{"formula": "K2CdZnP2", "sg": "P-6m2", "xc": "hybrid DFT (HSE06)", "calculated band gap [eV]": 0.94}
{"formula": "rhombohedral ordered Sc₀.₂₅Al₀.₇₅N", "sg": "R3m", "case": "+0.75% isotropic strain within the (0001) plane", "xc": "DFT (PBEsol)", "softest optical mode frequency at q = 0 (negative if unstable) [cm^-1]": 97.40, "mean electronic dielectric constant ε_∞": 5.413, "mean long-wavelength refractive index": 2.327, "birefringence n_∥ − n_⊥ relative to the optic axis": -0.056}